DFT results

Fe₂IrPd (P4/mmm) | RPBE | largest single-site spin moment (m_max): 2.863 μB